Relaxed structures from a DFT study of the etch step (*AsCl)(*Cl)GaCl2 → the surface without it + GaCl3(g) (GaCl3 leaving; once the site has reacted with 3 Cl2) on bare GaAs(110)

They can include metastable forms, forms that only their symmetry keeps from distorting, and reference structures, such as a clean host or a free molecule. Many lattices were held, and may come from another functional. Learned potentials proposed many of the starting structures, and made any amorphous part.

A slab (30 As, 4 Cl and 30 Ga atoms), relaxed in r2SCAN+rVV10 with the first 24 atoms held:
64
Lattice="11.9803 0 0 0 11.2952 0 0 0 22.5" pbc="T T F"
As 1.997 1.584 6
As 5.99 1.583 6
As 9.984 1.584 6
As 1.997 7.231 6
As 5.99 7.231 6
As 9.984 7.231 6
Ga 0 0.397 6.671
Ga 3.993 0.396 6.671
Ga 7.987 0.396 6.671
Ga 0 6.044 6.671
Ga 3.993 6.044 6.671
Ga 7.987 6.044 6.671
Ga 1.996 2.787 8.159
Ga 5.99 2.787 8.159
Ga 9.984 2.787 8.159
As 0 4.211 8.239
As 3.993 4.21 8.239
As 7.987 4.21 8.239
Ga 1.997 8.434 8.158
Ga 5.99 8.434 8.159
Ga 9.984 8.434 8.158
As 0 9.858 8.238
As 3.993 9.858 8.238
As 7.987 9.858 8.238
As 1.982 1.422 10.221
As 5.982 1.382 10.184
As 10.013 1.406 10.218
Ga 11.979 5.646 10.241
Ga 3.968 5.663 10.227
Ga 8.003 5.668 10.216
As 5.983 7.084 10.231
As 9.993 7.097 10.245
Ga 8.015 11.285 10.244
As 1.987 7.102 10.254
Ga 0.011 11.246 10.262
Ga 3.958 11.271 10.266
As 8.027 4.127 12.129
Ga 5.971 2.81 12.159
As 0.005 4.209 12.221
As 3.95 4.179 12.187
Ga 5.951 8.552 12.22
Ga 1.952 2.702 12.326
Ga 10.033 2.711 12.304
Ga 10.048 8.438 12.334
Ga 1.984 8.461 12.342
As 0.011 9.928 12.305
As 3.959 9.949 12.33
As 8.022 9.863 12.267
Ga 8.27 5.847 13.746
Ga 3.754 5.908 13.841
Ga 0.017 6.018 13.83
Ga 8.193 0.377 13.866
As 5.933 1.318 14.111
As 6.048 6.867 14.057
Ga 3.671 0.125 14.336
Ga 0 0.18 14.261
As 1.899 1.716 14.511
As 10.036 1.686 14.523
As 10.02 7.237 14.54
As 1.957 7.276 14.568
Cl 6.118 2.904 15.638
Cl 6.366 8.057 15.853
Cl 11.877 10.022 15.915
Cl 3.803 10.224 16.137

A slab (30 As, 4 Cl and 30 Ga atoms), relaxed in r2SCAN+rVV10 with the first 24 atoms held:
64
Lattice="11.9803 0 0 0 11.2952 0 0 0 25" pbc="T T F"
As 1.997 1.584 6
As 5.99 1.583 6.001
As 9.984 1.584 6
As 1.997 7.231 6
As 5.99 7.231 6
As 9.984 7.231 6
Ga 0 0.397 6.671
Ga 3.993 0.396 6.671
Ga 7.987 0.396 6.671
Ga 0 6.044 6.671
Ga 3.993 6.044 6.671
Ga 7.987 6.044 6.671
Ga 1.996 2.787 8.159
Ga 5.99 2.787 8.159
Ga 9.984 2.787 8.159
As 0 4.211 8.239
As 3.993 4.21 8.239
As 7.987 4.21 8.239
Ga 1.997 8.434 8.158
Ga 5.99 8.434 8.159
Ga 9.984 8.434 8.158
As 0 9.858 8.238
As 3.993 9.858 8.238
As 7.987 9.858 8.238
As 2.023 1.377 10.185
As 5.962 1.377 10.187
As 9.984 1.418 10.236
Ga 0.011 5.662 10.229
Ga 3.987 5.695 10.221
Ga 7.964 5.663 10.227
As 9.979 7.074 10.226
Ga 7.991 11.285 10.244
Ga 11.977 11.283 10.245
As 1.996 7.13 10.27
As 5.98 7.131 10.27
Ga 3.991 11.174 10.316
Ga 2.025 2.843 12.124
Ga 5.958 2.845 12.127
As 7.983 4.204 12.203
As 11.977 4.201 12.202
As 3.99 4.266 12.238
As 0.015 9.804 12.223
As 7.963 9.806 12.222
Ga 9.978 2.782 12.287
Ga 9.978 8.376 12.323
Ga 2.145 8.517 12.369
Ga 5.832 8.519 12.369
As 3.988 10.135 12.493
Ga 8.159 0.278 13.812
Ga 11.808 0.279 13.811
Ga 0.023 6.005 13.808
Ga 7.938 6.008 13.808
Ga 3.981 6.067 13.88
As 1.946 1.488 14.224
As 6.04 1.488 14.227
As 9.983 1.641 14.544
As 1.974 7.241 14.495
As 5.989 7.243 14.494
As 9.973 7.163 14.473
Cl 1.168 3.134 15.505
Cl 6.817 3.132 15.51
Ga 3.992 0.811 15.551
Cl 3.996 10.022 16.091
Cl 3.988 2.092 17.278

A slab (30 As, 6 Cl and 30 Ga atoms), relaxed in r2SCAN+rVV10 with the first 24 atoms held:
66
Lattice="11.9803 0 0 0 11.2952 0 0 0 25" pbc="T T F"
As 1.997 1.584 6
As 5.99 1.583 6.001
As 9.984 1.584 6
As 1.997 7.231 6
As 5.99 7.231 6
As 9.984 7.231 6
Ga 0 0.397 6.671
Ga 3.993 0.396 6.671
Ga 7.987 0.396 6.671
Ga 0 6.044 6.671
Ga 3.993 6.044 6.671
Ga 7.987 6.044 6.671
Ga 1.996 2.787 8.159
Ga 5.99 2.787 8.159
Ga 9.984 2.787 8.159
As 0 4.211 8.239
As 3.993 4.21 8.239
As 7.987 4.21 8.239
Ga 1.997 8.434 8.158
Ga 5.99 8.434 8.159
Ga 9.984 8.434 8.158
As 0 9.858 8.238
As 3.993 9.858 8.238
As 7.987 9.858 8.238
As 2.026 1.35 10.196
As 5.996 1.348 10.155
As 9.961 1.394 10.218
Ga 4.014 5.717 10.195
Ga 7.967 5.669 10.227
Ga 11.967 5.704 10.192
As 1.998 7.132 10.286
As 5.994 7.143 10.263
As 9.967 7.111 10.256
Ga 4.021 11.174 10.322
Ga 7.998 11.225 10.264
Ga 11.955 11.268 10.276
Ga 2.053 2.882 12.078
As 11.935 4.125 12.053
As 4.094 4.188 12.119
Ga 6.041 2.697 12.165
As 7.976 4.203 12.178
Ga 9.92 2.719 12.283
Ga 5.861 8.532 12.35
Ga 2.111 8.682 12.279
As 7.976 9.834 12.309
As 11.954 9.911 12.333
Ga 10.004 8.39 12.393
As 4.026 10.156 12.523
Ga 7.923 0.446 13.815
Ga 11.831 5.705 13.819
Ga 4.276 5.871 13.801
Ga 7.97 5.952 13.837
As 2.026 6.854 14.018
Ga 11.713 0.315 14.086
As 5.738 1.426 14.254
As 1.75 1.751 14.279
As 9.815 1.717 14.529
As 10.005 7.097 14.55
As 6.045 7.261 14.521
Cl 0.894 3.504 15.434
Cl 6.428 3.241 15.45
Cl 1.957 7.516 16.093
Cl 3.973 10.324 16.248
Cl 0.353 10.588 16.173
Ga 2.386 0.458 16.336
Cl 2.333 1.658 18.093

A slab (30 As, 6 Cl and 30 Ga atoms), relaxed in r2SCAN+rVV10 with the first 24 atoms held:
66
Lattice="11.9803 0 0 0 11.2952 0 0 0 25" pbc="T T F"
As 1.997 1.584 6
As 5.99 1.583 6.001
As 9.984 1.584 6
As 1.997 7.231 6
As 5.99 7.231 6
As 9.984 7.231 6
Ga 0 0.397 6.671
Ga 3.993 0.396 6.671
Ga 7.987 0.396 6.671
Ga 0 6.044 6.671
Ga 3.993 6.044 6.671
Ga 7.987 6.044 6.671
Ga 1.996 2.787 8.159
Ga 5.99 2.787 8.159
Ga 9.984 2.787 8.159
As 0 4.211 8.239
As 3.993 4.21 8.239
As 7.987 4.21 8.239
Ga 1.997 8.434 8.158
Ga 5.99 8.434 8.159
Ga 9.984 8.434 8.158
As 0 9.858 8.238
As 3.993 9.858 8.238
As 7.987 9.858 8.238
As 5.996 1.35 10.155
As 2.027 1.353 10.2
As 9.961 1.394 10.217
Ga 4.014 5.714 10.196
Ga 7.97 5.666 10.228
Ga 11.968 5.705 10.19
As 1.998 7.131 10.282
As 5.995 7.139 10.26
As 9.968 7.111 10.256
Ga 4.021 11.176 10.323
Ga 7.998 11.226 10.263
Ga 11.957 11.269 10.277
Ga 2.048 2.886 12.084
As 11.932 4.13 12.052
As 4.09 4.19 12.123
Ga 6.035 2.696 12.167
As 7.971 4.203 12.179
Ga 9.918 2.721 12.281
Ga 5.861 8.53 12.343
Ga 2.111 8.681 12.274
As 7.976 9.833 12.307
As 11.955 9.915 12.335
Ga 10.005 8.393 12.39
As 4.026 10.154 12.523
Ga 7.923 0.442 13.817
Ga 11.832 5.705 13.823
Ga 4.279 5.873 13.805
Ga 7.971 5.953 13.837
As 2.027 6.857 14.015
Ga 11.711 0.321 14.09
As 5.734 1.419 14.253
As 1.743 1.764 14.294
As 9.811 1.721 14.525
As 10.004 7.1 14.548
As 6.047 7.266 14.519
Cl 6.421 3.236 15.45
Cl 0.876 3.524 15.434
Cl 1.957 7.547 16.08
Cl 0.325 10.596 16.186
Cl 3.951 10.372 16.299
Ga 2.34 0.48 16.373
Cl 2.253 1.689 18.121

A slab (30 As, 3 Cl and 29 Ga atoms), relaxed in r2SCAN+rVV10 with the first 24 atoms held:
62
Lattice="11.9803 0 0 0 11.2952 0 0 0 25" pbc="T T F"
As 1.997 1.584 6
As 5.99 1.583 6.001
As 9.984 1.584 6
As 1.997 7.231 6
As 5.99 7.231 6
As 9.984 7.231 6
Ga 0 0.397 6.671
Ga 3.993 0.396 6.671
Ga 7.987 0.396 6.671
Ga 0 6.044 6.671
Ga 3.993 6.044 6.671
Ga 7.987 6.044 6.671
Ga 1.996 2.787 8.159
Ga 5.99 2.787 8.159
Ga 9.984 2.787 8.159
As 0 4.211 8.239
As 3.993 4.21 8.239
As 7.987 4.21 8.239
Ga 1.997 8.434 8.158
Ga 5.99 8.434 8.159
Ga 9.984 8.434 8.158
As 0 9.858 8.238
As 3.993 9.858 8.238
As 7.987 9.858 8.238
As 2.019 1.383 10.196
As 5.982 1.369 10.178
As 9.973 1.421 10.232
Ga 4.017 5.672 10.225
Ga 7.969 5.662 10.233
Ga 11.974 5.674 10.217
As 2.006 7.095 10.228
As 5.988 7.127 10.268
As 9.974 7.094 10.25
Ga 4.001 11.193 10.322
Ga 7.996 11.257 10.256
Ga 11.969 11.285 10.25
As 0.008 4.165 12.145
Ga 2.001 2.722 12.24
Ga 6.004 2.712 12.208
As 4.008 4.162 12.181
As 7.961 4.202 12.197
Ga 2.118 8.639 12.162
Ga 9.957 2.783 12.295
Ga 5.852 8.539 12.336
As 7.969 9.853 12.289
As 11.966 9.875 12.279
Ga 9.977 8.412 12.353
As 3.997 10.137 12.516
Ga 8.033 0.454 13.805
Ga 11.891 0.46 13.812
Ga 11.795 5.823 13.847
Ga 4.248 5.884 13.826
Ga 7.945 5.959 13.843
As 2.013 6.949 14.017
As 5.854 1.415 14.31
As 2.058 1.469 14.366
As 9.959 1.684 14.522
As 9.947 7.171 14.543
As 6.028 7.276 14.518
Cl 6.566 3.224 15.495
Cl 1.239 3.268 15.502
Cl 1.976 8.276 15.762
